Calculated properties

triclinic SnLa₁₂Ge₄S₂₈ in P1, no. 1
functional: r²SCAN shifted to the HSE06 gap
calculated absorption edge offset above E_g: 0.17 eV
E_onset (direct absorption, α = 10/μm): 3.64 eV
α_dir(589 nm): 0.00 per μm
theoretical maximum power conversion efficiency of a 0.5 μm thick solar cell from direct absorption: 10.3 %

monoclinic Li₂NaSb₃S₆ in C2/m, no. 12
functional: r²SCAN shifted to the HSE06 gap
calculated absorption edge offset above E_g: 0.38 eV
E_onset (direct absorption, α = 10/μm): 2.51 eV
α_dir(589 nm): 3.0 per μm
theoretical maximum power conversion efficiency of a 0.5 μm thick solar cell from direct absorption: 21.1 %

tetragonal BiGaRh₂Nb₂ in I4̄2d, no. 122
functional: r²SCAN shifted to the HSE06 gap
calculated absorption edge offset above E_g: 0.30 eV
E_onset (direct absorption, α = 10/μm): 1.87 eV
α_dir(589 nm): 37 per μm
theoretical maximum power conversion efficiency of a 0.5 μm thick solar cell from direct absorption: 24.8 %

imiterite (HgAg₂S₂)
functional: r²SCAN shifted to the HSE06 gap
calculated absorption edge offset above E_g: 0.24 eV
E_onset (direct absorption, α = 10/μm): 2.87 eV
α_dir(589 nm): 3.3 per μm
theoretical maximum power conversion efficiency of a 0.5 μm thick solar cell from direct absorption: 23.7 %

triclinic C₁₀H₆Cl₄GaNSe₂ in P1̄, no. 2
functional: r²SCAN+rVV10 shifted to the HSE06 gap
calculated absorption edge offset above E_g: 0.11 eV
E_onset (direct absorption, α = 10/μm): 2.17 eV
α_dir(589 nm): 5.3 per μm
theoretical maximum power conversion efficiency of a 0.5 μm thick solar cell from direct absorption: 24.3 %

monoclinic Ti₂FrBr₇ in P2₁/m, no. 11
functional: r²SCAN+U+rVV10 shifted to the HSE06 gap
calculated absorption edge offset above E_g: 0.03 eV
E_onset (direct absorption, α = 10/μm): 3.82 eV
α_dir(589 nm): 0.00 per μm
theoretical maximum power conversion efficiency of a 0.5 μm thick solar cell from direct absorption: 5.1 %

trigonal Cs₆Po₂O in P3̄m1, no. 164
functional: r²SCAN+rVV10 shifted to the HSE06 gap
calculated absorption edge offset above E_g: 0.12 eV
E_onset (direct absorption, α = 10/μm): 2.92 eV
α_dir(589 nm): 0.00 per μm
theoretical maximum power conversion efficiency of a 0.5 μm thick solar cell from direct absorption: 12.8 %

Fr3PaS4 in Cmmm
functional: r²SCAN+rVV10 shifted to the HSE06 gap
calculated absorption edge offset above E_g: 0.71 eV
E_onset (direct absorption, α = 10/μm): 3.33 eV
α_dir(589 nm): 0.00 per μm
theoretical maximum power conversion efficiency of a 0.5 μm thick solar cell from direct absorption: 3.7 %

monoclinic CeSe₂O₆ in P2₁/c, no. 14
functional: r²SCAN shifted to the HSE06 gap
calculated absorption edge offset above E_g: 0.08 eV
E_onset (direct absorption, α = 10/μm): 2.89 eV
α_dir(589 nm): 0.00 per μm
theoretical maximum power conversion efficiency of a 0.5 μm thick solar cell from direct absorption: 8.5 %

triclinic ordered GeSe₀.₈₇₅S₀.₁₂₅ in P1̄, no. 2
functional: r²SCAN+rVV10 shifted to the HSE06 gap
calculated absorption edge offset above E_g: 0.51 eV
E_onset (direct absorption, α = 10/μm): 2.19 eV
α_dir(589 nm): 7.3 per μm
theoretical maximum power conversion efficiency of a 0.5 μm thick solar cell from direct absorption: 20.6 %

monoclinic YCsAs₂S₇ in C2, no. 5
functional: r²SCAN+rVV10 shifted to the HSE06 gap
calculated absorption edge offset above E_g: 0.30 eV
E_onset (direct absorption, α = 10/μm): 3.28 eV
α_dir(589 nm): 0.00 per μm
theoretical maximum power conversion efficiency of a 0.5 μm thick solar cell from direct absorption: 5.4 %

monoclinic BiSbI₆ in C2, no. 5
functional: r²SCAN shifted to the HSE06 gap + spin-orbit coupling
calculated absorption edge offset above E_g: 0.00 eV
E_onset (direct absorption, α = 10/μm): 2.15 eV
α_dir(589 nm): 8.0 per μm
theoretical maximum power conversion efficiency of a 0.5 μm thick solar cell from direct absorption: 25.7 %

triclinic V₄SrO₁₀ in P1̄, no. 2
functional: r²SCAN+U shifted to the HSE06 gap
calculated absorption edge offset above E_g: 0.02 eV
E_onset (direct absorption, α = 10/μm): 2.56 eV
α_dir(589 nm): 0.00 per μm
theoretical maximum power conversion efficiency of a 0.5 μm thick solar cell from direct absorption: 11.8 %

triclinic MnCoO₄ in P1̄, no. 2
functional: r²SCAN+U shifted to the HSE06 gap
calculated absorption edge offset above E_g: 0.40 eV
E_onset (direct absorption, α = 10/μm): 1.95 eV
α_dir(589 nm): 21 per μm
theoretical maximum power conversion efficiency of a 0.5 μm thick solar cell from direct absorption: 19.3 %

rhombohedral TiHSeBr in R3m, no. 160
functional: r²SCAN+rVV10 shifted to the HSE06 gap
calculated absorption edge offset above E_g: 0.36 eV
E_onset (direct absorption, α = 10/μm): 2.19 eV
α_dir(589 nm): 0.00 per μm
theoretical maximum power conversion efficiency of a 0.5 μm thick solar cell from direct absorption: 15.5 %

Li2InPaBr8 in P2/m
functional: r²SCAN+rVV10 shifted to the HSE06 gap
calculated absorption edge offset above E_g: 0.31 eV
E_onset (direct absorption, α = 10/μm): 3.59 eV
α_dir(589 nm): 9.0 per μm
theoretical maximum power conversion efficiency of a 0.5 μm thick solar cell from direct absorption: 22.1 %

tetragonal TiAg₂K₂S₄ in P4₂/mcm, no. 132
functional: r²SCAN+rVV10 shifted to the HSE06 gap
calculated absorption edge offset above E_g: 0.49 eV
E_onset (direct absorption, α = 10/μm): 3.46 eV
α_dir(589 nm): 0.00 per μm
theoretical maximum power conversion efficiency of a 0.5 μm thick solar cell from direct absorption: 5.8 %

monoclinic PuFeSr₂O₆ in P2₁/c, no. 14
functional: r²SCAN+U shifted to the HSE06 gap
calculated absorption edge offset above E_g: 0.21 eV
E_onset (direct absorption, α = 10/μm): 3.80 eV
α_dir(589 nm): 0.00 per μm
theoretical maximum power conversion efficiency of a 0.5 μm thick solar cell from direct absorption: 4.3 %

tetragonal BiSrS₂F in P4/nmm, no. 129
functional: r²SCAN shifted to the HSE06 gap + spin-orbit coupling
calculated absorption edge offset above E_g: 0.00 eV
E_onset (direct absorption, α = 10/μm): 1.15 eV
α_dir(589 nm): 45 per μm
theoretical maximum power conversion efficiency of a 0.5 μm thick solar cell from direct absorption: 24.0 %

Rb2F3 in Cmc21
functional: r²SCAN shifted to the HSE06 gap
calculated absorption edge offset above E_g: 0.01 eV
E_onset (direct absorption, α = 10/μm): 2.47 eV
α_dir(589 nm): 0.00 per μm
theoretical maximum power conversion efficiency of a 0.5 μm thick solar cell from direct absorption: 11.0 %

triclinic RuSrF₆ in P1̄, no. 2
functional: r²SCAN shifted to the HSE06 gap
calculated absorption edge offset above E_g: 0.14 eV
E_onset (direct absorption, α = 10/μm): 5.89 eV
α_dir(589 nm): 0.00 per μm
theoretical maximum power conversion efficiency of a 0.5 μm thick solar cell from direct absorption: 4.4 %

orthorhombic Ti₂CuLa₅O₇S₅ in Pnma, no. 62
functional: r²SCAN shifted to the HSE06 gap
calculated absorption edge offset above E_g: 0.15 eV
E_onset (direct absorption, α = 10/μm): 2.67 eV
α_dir(589 nm): 0.00 per μm
theoretical maximum power conversion efficiency of a 0.5 μm thick solar cell from direct absorption: 10.7 %

monoclinic MoCrO₄ in C2/c, no. 15
functional: r²SCAN+U shifted to the HSE06 gap
calculated absorption edge offset above E_g: 0.24 eV
E_onset (direct absorption, α = 10/μm): 2.42 eV
α_dir(589 nm): 0.00 per μm
theoretical maximum power conversion efficiency of a 0.5 μm thick solar cell from direct absorption: 16.0 %

Cs2AgAlAs2 in Ibam
functional: r²SCAN+rVV10 shifted to the HSE06 gap
calculated absorption edge offset above E_g: 0.41 eV
E_onset (direct absorption, α = 10/μm): 2.49 eV
α_dir(589 nm): 1.5 per μm
theoretical maximum power conversion efficiency of a 0.5 μm thick solar cell from direct absorption: 17.9 %